DFT results

Ti3N2O (C2/m, monoclinic) by r²SCAN -> mean distance from the N site to its 6 nearest neighbours 2.087 Å